According to ωB97M-V//r2SCAN+rVV10 with a CCSD(T) cluster correction, the etch step (*Si)2(*SiH)SiH + H2O(g) → (*Si)2SiH(OH) + *SiH2 (H2O breaking the Si-Si dimer bond) on Si(100) 2×1 with both atoms of every dimer bearing one H (1.18 nm² supercell) (remark: not checked against measurements) has an adsorption energy before reaction (negative if bound) of -0.25 eV and a reaction energy (from the separated reactants to the product) of -0.79 eV.
At the rev-vdW-DF2//r2SCAN+rVV10 level, the etch step (*O)2GeF2 + H2O(g) → (*O)GeF2(OH) + *OH (H2O breaking the Ge-O back bond; once the site has reacted with 1 HF; Ge in place of the reacting Si atom) on α-cristobalite SiO2(101) surface with 4.9 single silanols/nm² (cell area 1.63 nm²) (remark: not checked against measurements) shows an adsorption energy before reaction (negative if bound) of -0.50 eV, a reaction energy (from the separated reactants to the product) of -0.06 eV and a reaction energy (from the separated reactants to the product, at the best site found) of -0.35 eV.